Calculated properties

KPO₂F₂ (space group P-4) by r2SCAN meta-GGA => net magnetic moment μ 0.00 μ_B/atom
Ba₂ScPuO₆ (barium scandium plutonium oxide) (space group Fm-3m) by r2SCAN meta-GGA (remark: the magnetic order is undecided) => net magnetic moment μ 0.30 μ_B/atom
Ba2NiFeO6 (space group R-3m) by PBE+U (remark: the magnetic order is undecided) => net magnetic moment μ 0.40 μ_B/atom
Pb₃Ta₄O₁₃ (lead tantalum oxide) (space group R3m) by r2SCAN+rVV10 => net magnetic moment μ 0.00 μ_B/atom
KTiBr₃ (potassium titanium bromide) (space group P6₃/mmc) by r2SCAN+rVV10 => net magnetic moment μ 0.00 μ_B/atom
Li₄MnO₃ (lithium manganese oxide) (space group Cm) by r2SCAN meta-GGA => net magnetic moment μ 0.00 μ_B/atom
Co₄Pt intermetallic (space group Pnma) by DFT (PBE) => net magnetic moment μ 1.46 μ_B/atom
GdHO (space group F-43m) by r2SCAN meta-GGA => net magnetic moment μ 0.00 μ_B/atom